[PBEsol+D3(BJ)] monteponite (cadmium monoxide), substitutional bromine on the oxygen site, site fraction 1/16 (remark: doubtful: it includes the strain energy of another functional's geometry): ΔE_sub = 2.50 eV
[rVV10] ErSCl in Pmmn, sheet, 2 layers (remark: doubtful: the run may have ended in a false, metastable or unconverged electronic or spin state): mean nearest-neighbor separation = 2.678 Å, geometric thickness (center to center of the outermost atoms) = 13.14 Å, avg. interlayer spacing = 7.313 Å
[r2SCAN] rhombohedral SrZn2In(11-20) in R3m, rhombohedral, film thickness 6.6 Å: surface energy σ = 0.73 J/m²
[SOGGA] orthorhombic Y3Pt(100) in Pnma, orthorhombic, film thickness 7.0 Å (remark: doubtful: it includes the strain energy of another functional's geometry): surface energy σ = 1.15 J/m²
[r2SCAN] rhombohedral Ag4Sn2Se5(10-11) in R-3m, rhombohedral, film thickness 7.2 Å: mean nearest-neighbor separation = 2.611 Å, film thickness (nucleus to nucleus) = 6.388 Å, minimum nearest-neighbour distance = 2.511 Å
[r2SCAN] trigonal Mg3Cd3S2Se4 in P3m1, trigonal, substitutional arsenic on the sulfur site (next to 4 Mg), site fraction 1/8: ΔE_sub = 3.30 eV
[SCAN+rVV10] triclinic La2W2O9, substitutional praseodymium on the lanthanum site (site 1 of 2), site fraction 1/4 (remark: doubtful): total spin magnetic moment of the cell = 2 μB, largest local spin magnetic moment μ_spin = 1.881 μB
[SOGGA] tetragonal MgLaSn(100) in I4/mmm, tetragonal, film thickness 4.5 Å (remark: doubtful: it includes the strain energy of another functional's geometry): surface energy σ = 1.09 J/m²
[HSE12s] trigonal Li2TiN2(11-20) in P-3m1, trigonal, film thickness 7.6 Å: CBM depth below vacuum = 2.12 eV
[HSE06] MgPbSnSe3 in P3m1: a = 4.160 Å, unit cell dimension c = 10.30 Å, density ρ = 6.318 g/cm³, mean nearest-neighbor separation = 2.904 Å, minimum nearest-neighbour distance = 2.795 Å
[HISS] orthorhombic Mg2Rh(010) in Cmcm, orthorhombic, film thickness 13.6 Å: near-Fermi-level density of states (DOS, window half-width ≈ 0.2 eV) = 0.227 states/eV per atom
[PBEsol] tetragonal MnCoPd2Ni8 in I4mm, tetragonal: bulk modulus B0 = 210 GPa
[vdW-DF-cx] orthorhombic SrAg2Al5 in Immm, orthorhombic, substitutional copper on the silver site, site fraction 1/8: near-Fermi-level density of states (DOS, window half-width ≈ 0.4 eV) = 0.295 states/eV per atom
[PBEsol] hexagonal Ti3Ir2Sn3 in P-62m, hexagonal, substitutional niobium on the titanium site, site fraction 1/9: near-Fermi-level density of states (DOS, window half-width ≈ 0.4 eV) = 0.708 states/eV per atom
[r²SCAN+D3(BJ)] orthorhombic TaW3S4Se4 in Pmm2, orthorhombic, substitutional antimony on the selenium site (next to 3 W), site fraction 1/8: near-Fermi-level density of states (DOS, window half-width ≈ 0.4 eV) = 0.423 states/eV per atom
[r2SCAN] hexagonal Sc3CoIn3Ge2(10-10) in P-62m, hexagonal, film thickness 18.2 Å: surface energy σ = 0.98 J/m²
[LDA] triclinic Mn2CuAs2O8 in P-1, triclinic (remark: doubtful: the moment doesn't fit the electron count, so bands are partly filled on this k-mesh): largest local spin magnetic moment μ_spin = 4.651 μB
[r2SCAN] SbAlTe3 in P-1, (100) surface, 8.1 Å film: CBM depth below vacuum = 4.08 eV
[r2SCAN] SrRhO6At in P312 (remark: doubtful): orientationally averaged effective hole mass (harmonic average) = 1.720 m₀
[HSE06] Y2ScIn3Se6 in C2/m: a = 7.051 Å, lattice constant b = 12.20 Å, unit cell dimension c = 8.065 Å, density ρ = 5.209 g/cm³, mean nearest-neighbor separation = 2.894 Å, conventional unit cell angle β = 106.9 degrees
[r²SCAN+rVV10] trigonal NbW2SnS8 in P3m1, trigonal, substitutional bismuth on the tungsten site (site 2 of 2), site fraction 1/6: a = 3.387 Å, unit cell dimension c = 24.54 Å, mean dopant–neighbour distance over the 6 closest atoms = 2.748 Å, relative variation of the volume per atom = 4.226 %
[r²SCAN+D3(BJ)] aragonite calcium carbonate(001), film thickness 11.9 Å: surface energy σ = 0.87 J/m² [measured: CaCO3 (R-3c): surface energy 0.23 J/m² (single crystal, 298 K)]
[MACE-MPA-0 (machine-learned potential)] orthorhombic YbNi2P2 in Fmmm, orthorhombic: C44 = 85.36 GPa, Hill-averaged Poisson ratio = 0.270, longitudinal acoustic velocity (polycrystalline average) = 5.186 km/s, speed of sound (shear waves, polycrystal) = 2.913 km/s, θD from elastic constants = 400.4 K
[MS0] orthorhombic B2NP in Pmn2_1, orthorhombic (remark: doubtful: it includes the strain energy of another functional's geometry): formation enthalpy = -0.41 eV atom⁻¹